Crystal	Space group	Method	Remark	E_form [eV per atom]
ZrSi3O8	Immm	LAK	doubtful: it includes the strain energy of another functional's geometry	-2.87